First-principles data

When P21/c-phase HfO2 with 3.12% of the cation sites taken by Sc and 1.56% of the anion sites taken by H (stress-free, one quasi-random Hf31ScO63H cell) is calculated with DFT (LDA) (remark: not checked against measurements), the direction-averaged optical permittivity is 4.98.

When polar o-ZrO2 co-doped on the cation sublattice with In (3.12%) and Ta (3.12%) (stress-free, one quasi-random Zr30InTaO64 cell) is calculated with DFT-HSE06 (remark: not checked against measurements), the direction-averaged optical permittivity is 4.69.

When HfO2:Sr (Pca2₁, 6.25% cation-site substitution, 3.12% of O sites vacant for charge balance) (stress-free, one quasi-random Hf30Sr2O62 cell) is calculated with DFT-HSE06 (remark: not checked against measurements), the direction-averaged optical permittivity is 4.31.

We ran DFT-HSE06 on monoclinic (P21/c) HfO2 with Al on 18.8% of the cation sites and compensating vacancies on 4.69% of the O sites (stress-free, one quasi-random Hf26Al6O61 cell) (remark: not checked against measurements) and found that its direction-averaged optical permittivity is 4.00.

When charge-compensated Y/Ga co-doped polar orthorhombic ZrO2 (Pca2_1) with Y on 6.25% and Ga on 6.25% of cation sites and vacancies on 3.12% of O sites (stress-free, one quasi-random Zr28Y2Ga2O62 cell) is calculated with DFT-HSE06 (remark: not checked against measurements; the polar phase is strongly distorted), the direction-averaged optical permittivity is 4.53.

We ran DFT (LDA) on tetragonal ZrO2 (P42/nmc) (clamped to the polar phase's (011) plane at +2% biaxial strain, in its own lowest orientation) (remark: not checked against measurements; the tetragonal cell is distorted, and is tetragonal only on average; the atoms moved further after the cell was relaxed, which leaves some stress) and found that its direction-averaged optical permittivity is 5.31.

We ran DFT-r2SCAN on Ca-doped tetragonal (P42/nmc) Hf0.5Zr0.5O2 with Ca on 3.12% of cation sites and compensating vacancies on 1.56% of O sites (clamped to the polar phase's (001) plane at -2% biaxial strain, in its own lowest orientation, one quasi-random Zr16Hf15CaO63 cell) (remark: not checked against measurements) and found that its direction-averaged optical permittivity is 4.85.

We ran DFT-r2SCAN on tetragonal ZrO2 (P42/nmc) whose O sites are 6.25% vacant, uncompensated (stress-free, Zr32O60 cell) (remark: not checked against measurements) and found that its direction-averaged optical permittivity is 6.22.

We ran DFT (LDA) on Mg-doped tetragonal (P42/nmc) Hf0.5Zr0.5O2 with Mg on 3.12% of cation sites and compensating vacancies on 1.56% of O sites (clamped to the polar phase's (001) plane at 0% biaxial strain, in its own lowest orientation, one quasi-random Zr16Hf15MgO63 cell) (remark: not checked against measurements; the cell is held, and may deform if free) and found that its direction-averaged optical permittivity is 5.29.

We ran DFT (LDA) on ZrO2:Al (Pca2₁, 18.8% cation-site substitution, 4.69% of O sites vacant for charge balance) (stress-free, one quasi-random Zr26Al6O61 cell) (remark: not checked against measurements; the polar phase is strongly distorted) and found that its direction-averaged optical permittivity is 5.09.

When HfO2:Si (12.5 cat%) in the monoclinic P21/c phase (stress-free, one quasi-random Hf28Si4O64 cell) is calculated with DFT-r2SCAN (remark: not checked against measurements; the monoclinic phase is strongly distorted), the direction-averaged optical permittivity is 4.39.

When Cr-doped tetragonal (P42/nmc) HfO2 with Cr on 6.25% of cation sites and compensating vacancies on 1.56% of O sites (stress-free, one quasi-random Hf30Cr2O63 cell) is calculated with DFT (LDA) (remark: not checked against measurements; the tetragonal cell is distorted, and is tetragonal only on average), the direction-averaged optical permittivity is 5.20.